{"formula": "HgCl₂ (mercuric chloride)", "case": "two-dimensional crystal, using the CdCl₂ cell parameters", "xc": "DFT-PBEsol", "electron affinity (EA) [eV]": 4.88}
{"formula": "As₂Se₃ (arsenic triselenide)", "case": "two-dimensional crystal, uniaxial Δa/a_0 = +1.6% at fixed transverse dimensions, with a the shortest lattice vector", "xc": "DFT-PBEsol", "electron affinity (EA) [eV]": 3.78}
{"formula": "GeSb₂S₄", "case": "two-dimensional crystal, both in-plane lattice constants changed by -1%", "xc": "vdW-DF-cx", "remark": "doubtful", "electron affinity (EA) [eV]": 5.66}
{"formula": "SnPtS₄", "case": "two-dimensional crystal", "xc": "SCAN", "electron affinity (EA) [eV]": 4.79}
{"formula": "PbCl2", "case": "sheet, +1.5% biaxial strain in its plane", "xc": "DFT-PBEsol", "electron affinity (EA) [eV]": 4.30}
{"formula": "GaSe (gallium selenide)", "case": "two-dimensional crystal, ΔL/L_0 = +3% along the in-plane direction orthogonal to a shortest lattice vector, other dimensions clamped", "xc": "DFT-PBE", "electron affinity (EA) [eV]": 4.26}
{"formula": "Re2Mo2S5Se3", "case": "sheet", "xc": "revPBE", "remark": "doubtful", "electron affinity (EA) [eV]": 3.98}
{"formula": "NiCl₂ (nickel chloride)", "case": "two-dimensional crystal", "xc": "DFT-PBE", "electron affinity (EA) [eV]": 5.49}
{"formula": "In3AlGa2Se6", "case": "sheet, +2.4% biaxial strain in its plane", "xc": "DFT-PBEsol", "remark": "doubtful", "electron affinity (EA) [eV]": 4.67}
{"formula": "ScSbSTe₂", "case": "two-dimensional crystal", "xc": "DFT (LDA)", "remark": "doubtful", "electron affinity (EA) [eV]": 4.72}
{"formula": "HfZrTiSe₆", "case": "two-dimensional crystal", "xc": "WC", "electron affinity (EA) [eV]": 5.30}
{"formula": "SnGeSe₂", "case": "two-dimensional crystal, both in-plane lattice constants changed by +4%", "xc": "rev-vdW-DF2", "remark": "doubtful", "electron affinity (EA) [eV]": 4.01}
{"formula": "AlBP₂", "case": "two-dimensional crystal", "xc": "DFT-PBEsol", "electron affinity (EA) [eV]": 3.67}
{"formula": "Sb2S3", "case": "sheet", "xc": "DFT-HSE06", "electron affinity (EA) [eV]": 4.53}
{"formula": "WMoSe₄", "case": "two-dimensional crystal", "xc": "DFT-PBE", "electron affinity (EA) [eV]": 3.71}
{"formula": "InSe", "case": "sheet, +1.6% uniaxial strain in its plane, at right angles to a shortest lattice vector, other dimensions held", "xc": "DFT-PBE", "electron affinity (EA) [eV]": 4.68}